{"formula": "AgCuS4SnZn", "sg": "P21, #4", "xc": "r²SCAN", "ΔH_mix relative to Cu2ZnSnS4 (Pmc21) and Ag2ZnSnS4 (Pmc21) [meV per atom]": 2.064}